DFT-r2SCAN gives Na2AsS2 in No. 12 a g(EF) of 0.054 per eV per atom.
DFT-HSE06 gives YScCu2Si2 in P-3m1 a calculated E_gap of 0.00 eV.
DFT-r2SCAN predicts that Hf2Ta2AlC3 (hafnium tantalum aluminum carbide) in No. 194 has an elastic constant C11 of 446 GPa, an elastic constant C12 of 104 GPa, an elastic constant C13 of 120 GPa, an elastic constant C33 of 395 GPa and an elastic constant C44 of 173 GPa.
DFT-r2SCAN gives Cu4Au3Ge (copper gold germanide) in No. 123 a CIE L* of 86, a color coordinate a* of 3, a b* coordinate in CIELAB colour space of 9 and a C*ab of 10.